AlBBe₃Mn (R3m, rhombohedral) by r2SCAN → shear modulus 150 GPa, Young's modulus 341 GPa
SiTcW (Pnma, orthorhombic) by r2SCAN → energy of formation -0.1 eV/atom
HfLaMnO₅ (P2₁/c, monoclinic) by r²SCAN+U → net moment 0.0 μB/atom
Hf3B (Pmn21) by r2SCAN → net moment 0.0 μB/atom